Formula; Symmetry; Theory; Result
BiBr2Cl; #12; r2SCAN+rVV10; "phonon cutoff frequency 232 cm^-1; highest long-wavelength LO phonon frequency ωLO 232 cm^-1"
potassium tetraselenoantimonate; #161; r2SCAN+rVV10; "phonon cutoff frequency 261 cm^-1; highest long-wavelength LO phonon frequency ωLO 261 cm^-1; mean phonon frequency 119 cm^-1; equivalent Debye temperature for the first phonon frequency moment 229 K; widest gap in the phonon density of states 43 cm^-1; zero-point vibrational energy (ZPVE) 22.2 meV per atom"